{"formula": "Co(Me-amd)2 adsorbed on Si-terminated CoSi2(111) precovered with 6.1 Co per nm²", "case": "1.49 nm² cell, Me-amd: N,N'-dimethylacetamidinate", "xc": "optB88-vdW//rev-vdW-DF2", "remark": "the same calculation in rev-vdW-DF2 missed its lab check on clean surfaces", "adsorbate binding energy (negative = attractive) [eV]": -4.14}
{"formula": "Ge", "sg": "#227", "case": "Au substituting for Ge at the 90° Shockley partial, Burgers vector 1/6⟨112⟩, line along ⟨110⟩, glide plane (111), core structure: glide set, with the double-period reconstruction, one defect per 16.1 Å of line", "xc": "r2SCAN", "remark": "this method missed its lab check in Si", "segregation energy to the dislocation with E_F at VBM + 0.02 eV, sign chosen so that positive means attraction [eV]": 1.14, "segregation energy to the dislocation with E_F at VBM + 0.24 eV, sign chosen so that positive means attraction [eV]": 1.29}
{"formula": "amorphous Ga-Zn mixed oxide with a molar Ga-to-Zn ratio of 2:1", "case": "Ga atom (neighbours O at 1.83, 1.84, 1.85 and 1.88 Å; nearest metal Zn at 3.09 Å; 2.07 Å from the defect) at an O vacancy (charge +2; the missing O was bonded to 3 Ga; nearest metals Ga at 2.1 Å, Ga at 2.1 Å, Ga at 2.6 Å, Ga at 2.8 Å and Zn at 2.9 Å)", "xc": "HSE06 on r2SCAN geometries", "remark": "such values missed their lab check; a learned potential made the glass", "quadrupole interaction constant C_Q of the ⁷¹Ga nucleus [MHz]": 17.1, "EFG asymmetry parameter η": 0.53}
{"formula": "a free-standing (100) film of 6 cation layers cut from antipolar orthorhombic (Pbca) Hf0.5Zr0.5O2", "case": "indexed on a 10.0 × 5.2 × 5.1 Å cell, Hf and Zr in alternate planes, at +1.5% biaxial strain, bare", "xc": "one-shot HSE06 on r2SCAN+rVV10 orbitals and geometries", "remark": "not checked against measurements; it may have no barrier to the lower form; only metastable", "surface formation energy (mean of both faces, relative to the equally strained crystal) [J/m^2]": 1.75, "E_rel (ref. bulk m-phase, P21/c, at zero strain) [meV per cation]": 575.0}
{"formula": "subsurface F interstitial at the Si-terminated TaSi₂(101̄2) surface", "case": "F coverage 4.9 atoms/nm² (5 per cell), most weakly bound atom at its most stable subsurface site within 2.15 Å of the surface, the rest staying adsorbed", "xc": "rev-vdW-DF2", "remark": "a host atom moved far off its site", "F height above the topmost atoms of the clean surface [angstrom]": -2.01, "shortest d(F–Si) [angstrom]": 1.84, "shortest d(F–Ta) [angstrom]": 2.26, "distance from F to its nearest F neighbor in the adlayer [angstrom]": 4.41, "Bader charge on F [e]": -0.91}
{"formula": "dissociation of adsorbed HCOOH into adsorbed HCOO and H on (CH₃)₃CN-precovered Mo(110) (1.7 (CH₃)₃CN per nm²)", "case": "periodic surface cell of 1.75 square nanometres", "xc": "rev-vdW-DF2", "remark": "not checked against measurements", "reaction energy with each species adsorbed separately [eV]": -1.28}
{"formula": "a-InGaZnO₄ (6.9 OH/nm²)", "case": "band of the twist of SiH2 bonded to two O (one mode per cell) at the reacting site after the step O-SiH3* + H2O → O-SiH2(OH)* + H2 (earlier: SiH3(NiPr2) binds at O-H and loses NiPr2 as HNiPr2), slab model with a cell area of 1.2 nm²", "xc": "rev-vdW-DF2", "remark": "not checked against measurements; one small patch, and a learned potential made the glass; the product may have lower forms", "integrated IR absorption intensity per cell, polarised along the surface normal [km/mol]": 4.8}
{"formula": "ZrO₂ in the monoclinic P21/c phase, Sc substituting on 6.25% of cation sites and Cl on 3.12% of anion sites", "case": "σ = 0, single SQS configuration, Zr₃₀Sc₂O₆₂Cl₂", "xc": "HSE06 on r2SCAN+rVV10 geometries", "remark": "not checked against measurements", "relative energy with respect to the ferroelectric Pca2_1 phase [meV per formula unit]": -62.5}
{"formula": "intact O₂ molecule in the interstitial space of amorphous In–Ga–Zn oxide (In/Ga/Zn = 3/1/1)", "case": "adjacent to a void, where the charge 0 state is a triplet O₂ molecule with no metal bound to either O", "xc": "HSE06 (relaxed in HSE06)", "remark": "a learned potential made the glass; not checked against measurements, and a related check on crystals missed; one site in one model; includes a lasting rearrangement of the glass", "(0/2−) CTL below the CBM [eV]": 0.56, "(−/2−) CTL below the CBM [eV]": 0.74}
{"formula": "gas-phase TS for protolytic formation of TaH₂(CH₃)Cl₂ from TaH(CH₃)₂Cl₂ and H₂ with release of CH₄", "case": "reaction path with spin multiplicity 1", "xc": "ωB97X-D3(BJ)", "magnitude of the imaginary vibrational frequency [cm^-1]": 855, "r(Ta–H) for the extra bond linking the two reactants [angstrom]": 1.88, "Ta–H Mayer BO (additional inter-reactant bond)": 0.30, "net charge of the first reactant fragment from Hirshfeld population analysis [e]": -0.04}
{"formula": "gaseous [GaBr3]2", "case": "name: gallium tribromide dimer", "xc": "binary-encounter-Bethe (BEB) theory on G0W0 levels//ωB97X-D3(BJ)", "remark": "not checked against measurements", "electron-impact total ionization cross section (TICS) at 100 eV [Å²]": 27.7, "electron-impact total ionization cross section (TICS) at 200 eV [Å²]": 21.4, "electron-impact total ionization cross section (TICS) at 500 eV [Å²]": 12.6, "electron-impact total ionization cross section (TICS) at 1000 eV [Å²]": 7.71}
{"formula": "additional boron atom in the amorphous Ru₇₂B₂₈ matrix", "case": "largest-void insertion with ionic relaxation, mean of the per-site values", "xc": "r2SCAN", "remark": "this method missed its lab check; a learned potential made the glass; single hops understate the barrier to diffusion", "minimum single-hop barrier [eV]": 1.04}
{"formula": "TiSi₂", "sg": "#63", "case": "Ga_{Ti}", "xc": "r2SCAN", "Bader charge on Ga [e]": 0.39, "Ga site moment, m(Ga) [Bohr magnetons]": 0, "relaxation volume [Å3]": 6.7, "minimum Ga-Si distance [angstrom]": 2.57, "minimum Ga-Ti distance [angstrom]": 3.25}
{"formula": "wurtzite GaN", "sg": "#186", "case": "Sc_{Ga}-Nᵢ associate, overall spin moment 1 μB when the defect charge is 0, 0 μB when it is -1", "xc": "HISS", "remark": "such values missed their lab check", "vertical photoluminescence energy for electron capture at charge 0 [eV]": 0.30, "vertical photoionization energy for electron emission from charge state -1 [eV]": 2.30, "vertical emission energy for recombination of a valence band hole with the defect in charge state -1 [eV]": 1.76, "vertical photoionisation energy for hole release from charge state 0 [eV]": 3.76}
{"formula": "cubic diamond (C)", "case": "Cuᵢ, -2 charge state with 1 unpaired e⁻", "xc": "HSE06", "remark": "from a small supercell, whose images affect the defect strongly", "Cu self-force constant along the softest principal axis [eV/Å²]": 11.7, "on-site force constant of Cu along the intermediate principal axis [eV/Å²]": 34.8, "on-site force constant of Cu along the stiffest direction [eV/Å²]": 52.2}
{"formula": "amorphous Ga-Zn mixed oxide with a molar Ga-to-Zn ratio of 1:2", "case": "O atom (bonded to 1 Ga and 2 Zn; to 1 Ga and 3 Zn without the defect; 3.71 Å from the defect) at an O vacancy (charge +2; the missing O was bonded to 3 Zn; nearest metals Zn at 1.8 Å, Zn at 1.9 Å, Ga at 3.0 Å, Ga at 3.1 Å and Ga at 3.2 Å)", "xc": "HSE06 on r2SCAN geometries", "remark": "such values missed their lab check; a learned potential made the glass; includes a lasting rearrangement of the glass; the sign means little, as η is near 1", "C_Q (e²qQ/h) of ¹⁷O [MHz]": 3.65}
{"formula": "amorphous indium gallium zinc oxide with an atomic ratio of In:Ga:Zn = 3:1:2", "case": "In atom (with a share of the trapped electrons; neighbours O at 2.23, 2.25, 2.28 and 2.30 Å; nearest metal Zn at 3.10 Å; 1.66 Å from the defect) at an O vacancy with one H 3.3 Å away (charge -1; as H on metal; the missing O was bonded to 3 In and 1 Zn; the metals nearest to the vacant site are In at 1.7 Å, In at 2.1 Å, In at 2.5 Å, In at 2.7 Å and Zn at 3.7 Å)", "xc": "LAK on r2SCAN geometries", "remark": "such values missed their lab check, which had only other elements; a learned potential made the glass; it may ionize in a larger cell; metals trap two of the electrons, and in HSE06 such forms are almost never as stable as charge +1; the sign means little, as η is near 1", "¹¹⁵In nuclear quadrupole coupling constant (C_Q) [MHz]": 87, "EFG asymmetry parameter η": 0.96}
{"formula": "bare amorphous Al2O3", "case": "Zr atom (bonded to 4 Cl, and to 2 O of the surface) of intact adsorbed ZrCl4, coverage 0.90 per nm²", "xc": "r2SCAN+rVV10", "remark": "one small patch, and a learned potential made the glass; at best metastable, as a reacted form is lower", "smallest bonded Zr–Cl distance [angstrom]": 2.37, "longest Zr–Cl bond length [angstrom]": 2.60, "shortest adsorbate–surface Zr–O distance [angstrom]": 2.15, "max. Zr-O bond length (adsorbate-substrate) [angstrom]": 2.16, "z − z(top heavy atom of the adsorbate-free surface) [angstrom]": 1.5}
{"formula": "gaseous AuCl", "case": "name: gold monochloride", "xc": "binary-encounter-Bethe (BEB) theory on G0W0 levels//ωB97X-D3(BJ)", "remark": "not checked against measurements", "maximum total electron-impact ionization cross section [Å²]": 10.3, "incident electron energy at maximum ionization cross section [eV]": 72}
{"formula": "hydroxylated monoclinic HfO₂(1̄11), with 2.3 terminal OH and 2.3 bridging OH per nm²", "case": "reaction O-H* + GaMe3 → O-GaMe2* + CH4 (first ligand exchange), computational cell spanning 1.31 nm^2", "xc": "HSE06-D3(BJ)//r2SCAN+rVV10", "remark": "other bonds change too", "theoretical thin-slab band gap with surface states for the activated complex [eV]": 5.24, "theoretical E_LUMO − E_HOMO of the thin slab after the step (surface states counted, any volatile product removed) [eV]": 5.71, "highest occupied level of the slab relative to the vacuum level after the reaction and removal of any gaseous product [eV]": -7.25, "energy of the slab's lowest unoccupied state relative to the vacuum level after reaction and removal of any gas-phase product [eV]": -1.53}
{"formula": "amorphous Ga₂O₃", "case": "Ga atom (bonded to 4 O; 3.18 Å from the defect) at interstitial H (charge -1; as a hydroxyl; nearest metals Ga at 2.5 Å, Ga at 2.6 Å, Ga at 3.1 Å, Ga at 3.1 Å and Ga at 3.2 Å)", "xc": "LAK on r2SCAN geometries", "remark": "such values missed their lab check; a learned potential made the glass; metals trap two of the electrons; includes a lasting rearrangement of the glass", "quadrupole interaction constant C_Q of the ⁷¹Ga nucleus [MHz]": 14.3}
{"formula": "amorphous indium gallium zinc oxide with an atomic ratio of In:Ga:Zn = 2:1:3", "case": "O atom (neighbours Ga at 1.84 Å (which has 5 O), Zn at 1.88 Å (4 O), Zn at 1.94 Å (4 O); 2.76 Å from the defect) at an O vacancy holding one H (charge +1; as H on metal; the missing O was bonded to 1 In, 1 Ga and 1 Zn; nearest metals Zn at 1.9 Å, In at 2.2 Å, In at 3.0 Å, Zn at 3.1 Å and Zn at 3.1 Å)", "xc": "HSE06 on r2SCAN geometries", "remark": "such values missed their lab check; a learned potential made the glass; includes a lasting rearrangement of the glass", "C_Q (e²qQ/h) of ¹⁷O [MHz]": 2.54, "EFG asymmetry parameter η": 0.33}
{"formula": "gas-phase DEA to MoCl₅(py) forming MoCl₄(py)⁻ + Cl", "case": "py: pyridine", "xc": "B2GP-PLYP-D3(BJ)//ωB97X-D3(BJ)", "remark": "not checked against measurements", "E_th (thermochemical, 0 K) [eV]": -0.42}
{"formula": "additional cobalt atom in the amorphous Ge₂As₃Se₅ matrix", "case": "charge -1, Fermi level at the gap centre, ⟨lowest-energy site⟩ averaged over the simulation cells", "xc": "PBEsol on r2SCAN geometries", "remark": "not checked against measurements; a learned potential made the glass; the guest binds to a flaw of the glass in some cells", "incorporation energy with respect to bulk Co [eV]": 0.65, "dissolution energy with respect to a free Co atom [eV]": -5.17}